crystal	symmetry	method	density [g/cm³]	energy above competing phases [meV/atom]	cohesive energy [eV/atom]	states at Fermi level [per eV per atom]
Zr4AsTe5	C2/m	r²SCAN+rVV10	6.57	25	5.06	0.37
eta-Mn3N2	I4/mmm	r²SCAN	6.05	-47	4.44	0.28